Calculated properties

r2SCAN predicts that an O atom (bonded to 1 Ga and 2 Zn; 3.62 Å from the defect) at interstitial H (charge -1; as H on metal; nearest metals Zn at 1.6 Å, In at 2.5 Å, Zn at 2.7 Å, Zn at 3.0 Å and In at 3.1 Å) in underdense amorphous InGaZnO4 of density 4.75 g/cm³ (remark: not checked against measurements; a learned potential made the glass; usually not the lowest form at this charge; includes a lasting rearrangement of the glass; without the cell's charged background, about 0.2 eV higher per unit of positive charge; with the core hole its sign may differ) has an initial-state O 1s core-level shift (CLS) from the mean O binding energy in the defect-free film of -0.20 eV and an initial-state contribution to the O 1s binding energy shift, referenced to the same atom with no defect present of -0.02 eV.